| compound | space group | case | method | remark | result | observed |
|---|---|---|---|---|---|---|
| NbSF2 | P4/mmm | -3% biaxial strain in the (001) plane | DFT (PBEsol) | - | density of electronic states g(E) within roughly 0.2 eV on either side of the Fermi level 0.401 states/eV per atom; mean Fermi velocity ⟨v_F⟩ 5.577 10⁵ m/s; elastic strain energy 34.32 meV per atom; average in-plane normal stress (+ tensile, − compressive) -9.996 GPa | - |
| hexagonal SnSSe | P-6m2, no. 187 | - | PBE+D3(BJ) | - | density of electronic states g(E) within roughly 0.2 eV on either side of the Fermi level 0.414 states/eV per atom | - |
| simple cubic elemental bismuth | - | - | DFT (PBEsol) | - | density of electronic states g(E) within roughly 0.2 eV on either side of the Fermi level 0.550 states/eV per atom; mean Fermi velocity ⟨v_F⟩ 16.98 10⁵ m/s; G_H 17.56 GPa; aggregate Young's modulus Y (VRH) 47.46 GPa; second-order elastic constant C11 136.5 GPa; second-order elastic constant C12 11.54 GPa | Bi (R-3m): shear modulus = 12 GPa (cast), Young's modulus = 32 GPa (in tension) |
| orthorhombic NbTiSi4 (niobium titanium silicide) | F222, no. 22 | pressurized to 2.5 GPa | DFT (PBE) | - | density of electronic states g(E) within roughly 0.2 eV on either side of the Fermi level 0.257 states/eV per atom | - |
| BaCaSb4 | Pm | +1.6% biaxial strain in the (001) plane, other dimensions held | DFT (PBEsol) | doubtful | density of electronic states g(E) within roughly 0.2 eV on either side of the Fermi level 0.252 states/eV per atom | - |
| hexagonal ZrMoSe4 (zirconium molybdenum selenide) | P-6m2, no. 187 | - | rVV10 | doubtful | density of electronic states g(E) within roughly 0.2 eV on either side of the Fermi level 0.198 states/eV per atom | - |
| LiLaVAs2 | Pmmm | - | DFT (PBEsol) | - | density of electronic states g(E) within roughly 0.2 eV on either side of the Fermi level 0.622 states/eV per atom; spin polarization around the Fermi energy 23.00 %; maximum local spin moment 1.778 μB | - |
| Mo | Im-3m | - | DFT (r2SCAN) | - | density of electronic states g(E) within roughly 0.2 eV on either side of the Fermi level 0.567 states/eV per atom; mean Fermi velocity ⟨v_F⟩ 8.303 10⁵ m/s | - |
| tetragonal intermetallic W2MnFe | P4/mmm, no. 123 | fixed V2MnFe cell | LAK | - | density of electronic states g(E) within roughly 0.2 eV on either side of the Fermi level 0.639 states/eV per atom; spin polarization around the Fermi energy 20.06 %; maximum local spin moment 2.103 μB | - |
| tetragonal intermetallic MnFe | P4/mmm, no. 123 | uniaxially strained by +2.4% along [001], zero transverse strain | DFT (PBEsol) | doubtful | density of electronic states g(E) within roughly 0.2 eV on either side of the Fermi level 1.529 states/eV per atom; mean Fermi velocity ⟨v_F⟩ 3.205 10⁵ m/s; elastic strain energy 7.964 meV per atom; tension-positive uniaxial stress 10.42 GPa | - |
| orthorhombic intermetallic Ag3Cu3Sn2 | Amm2, no. 38 | - | DFT (PBEsol) | - | density of electronic states g(E) within roughly 0.2 eV on either side of the Fermi level 0.265 states/eV per atom | - |
| monoclinic PdNi3Si4 (palladium nickel silicide) | Pm, no. 6 | under biaxial strain of +1.5% in the (001) plane | DFT (PBE) | - | density of electronic states g(E) within roughly 0.2 eV on either side of the Fermi level 0.258 states/eV per atom | - |